## an O vacancy near the interface of amorphous Al2O3 on bixbyite In2O3(001), 2.4 Å into the bixbyite In2O3 from interface 1, at a site bonded to 4 In
r2SCAN results
remark: one site in one model; one charge is only metastable; the same calculation in HSE06 missed its lab check
ε(+2/+1) above E_V of bixbyite In2O3: 2.06 eV
ε(+2/0) above E_V of bixbyite In2O3: 1.97 eV
ε(+1/0) above E_V of bixbyite In2O3: 1.87 eV